First-principles data

crystal	space group	case	theory	remark	electron effective mass m* [m_e]
C18H4Cl4N4S4	P-1	2 GPa	DFT-LDA	doubtful	0.91
InAl5P2As4	P3m1	at 1 GPa	DFT-LDA	-	0.34
ilmenite-type zinc tin trioxide	R-3	under uniaxial strain of -3% in the [0001] direction	TASK	-	0.26
potassium tetratitanate	C2/m	under uniaxial strain of +1.2% in the [010] direction	GGA-PBEsol	-	2.59
cesium lead telluride (Cs2PbTe2)	Ibam	ε_biax = -2.4% in the (001) plane	r²SCAN	doubtful	1.34
magnesium tin zinc oxide (Mg2SnZnO4)	P2/m	16 GPa	SCAN	doubtful: the gap is so narrow that the bands may be inverted	0.39
ordered CdSe0.125Te0.875	Pmm2	-	r²SCAN	-	0.09
CuBS2	P2_1	-	v2-sregTM	doubtful	0.98